[LAK on r2SCAN geometries] amorphous In-Ga-Zn-O (In:Ga:Zn = 1:1:2), O atom (bonded to 1 In and 2 Zn at 1.91 to 2.06 Å), defect-free, quenched sample 7 (remark: such values missed their lab check; a learned potential made the glass): ¹⁷O C_Q = 4.81 MHz
[DD-r2SCAN] alpha-quartz SiO₂, Al–H complex (Al_Si–Hᵢ), net spin 1 μB at charge +1 and 0 μB at charge 0 (remark: such barriers missed their lab check, and real ones can be far lower): hole capture barrier from Marcus theory (initial charge state 0) = 0.01 eV
[r2SCAN] Ta2Si in I4/mcm, free-standing 0.78 nm thick (101) film, 12 atomic layers, both faces Ta-terminated and cut 0.34 Å above the next Si layer, 300 K, current along [010] (remark: not checked against measurements): ballistic conductance per unit width G/W = 3.72 G₀/nm, ballistic conductance normalised to cross-sectional area = 0.369 ×10¹⁵ S/m², ballistic G/A as a fraction of the bulk value = 0.896, σ/σ_bulk in the constant relaxation time approximation with τ = τ_bulk = 0.527
[PW6B95-D3(BJ)//ωB97X-D3(BJ)] gas-phase ligand exchange between SiH₂I₂ and SiCl₄ to form SiHClI₂ and SiHCl₃ (remark: not checked against measurements): reaction enthalpy ΔHr (298 K) = -2.3 kJ/mol